First-principles data

Calculations on Al_{i} in tetragonal perovskite BaO3Ti (growth conditions chosen to minimise the dopant's formation energy, Al chemical potential -0.64 eV referenced to the element) with r²SCAN with HSE06 band edges (remark: the perfect host is probably unstable at 0 K; a lower state may be missing; not checked against measurements) yield a ΔEf(q = +3) with the Fermi energy at the VBM of -6.38 eV and a formation energy ΔEf with the Fermi level at the center of the bandgap of -1.42 eV. Calculations on Er replacing C in 4H-SiC (Wyckoff 2a, coordination shell 4 × Si, mean distance 1.89 Å, μ − μ(element) = 0 eV for Er and 0 eV for C) with r²SCAN with HSE06 band edges (remark: not converged with the cell's size; an unsure finite-size correction; the guest's 4f shell is frozen; not checked against measurements) yield a ΔEf(q = +4) with the Fermi energy at the VBM of 4.07 eV and a ΔEf(q = +3) with the Fermi energy at the VBM of 4.72 eV.